Simulation summary

We ran TPSS on monoclinic Si<sub>2</sub>GeO<sub>6</sub> in C2 (remark: doubtful: it includes the strain energy of another functional's geometry) and found that its energy of mixing from GeO2 and SiO2 in the P3121 structure is 16.38 meV/atom.